unmodified cobalt (0001), ordered monolayer of the carboxylic acid C13H26O2 (R-COOH → RCOO* + ½ H2, R = dodecyl), 3.81 molecules/nm², 1 per cell by r²SCAN+rVV10 on rev-vdW-DF2 geometries (remark: not checked against measurements) -> reaction energy per molecule relative to the uncoated surface and gas-phase molecules (negative = favorable) -2.02 eV, work function of the unfunctionalized surface 5.12 eV